Simulation summary

compound	space group	case	theory	remark	diffusion energy barrier [eV]
zinc-blende AlAs	F4̄3m	Ga–vacancy pair moving on the Al sublattice, path: the lowest for long-range travel, charge -3	DFT (r2SCAN)	not checked against measurements	1.90